near-interface Si vacancy at nitrided SiO2 on the polar faces of 4H-SiC, 5.8 Å into the 4H-SiC from interface 1, the Si face, (0001), of 4H-SiC against nitrided SiO2, at a site bonded to 4 C by TASK (remark: one site in one model; the defect moves or rebonds away from this site; includes a wider rearrangement of the stack; the same calculation in HSE06 missed its lab check) -> ε(+2/+1) − E_VBM, 4H-SiC 1.10 eV, ε(+1/0) − E_VBM, 4H-SiC 1.74 eV